Q: What does Boltzmann equation in r²SCAN+U+rVV10 give for SrCu3Mn4O12 [Im-3]?
A: The average phonon linewidth-to-frequency ratio at 300 K from the Boltzmann transport equation with r2SCAN+U is 0.80 %.